First-principles data

Nb3S4 (space group P63/m), Sn substituting for Nb, 1 in 12 by r2SCAN => c lattice constant 3.452 angstrom, mean dopant–neighbour distance over the 8 closest atoms 2.864 angstrom, relative change in mean atomic volume 4.750 %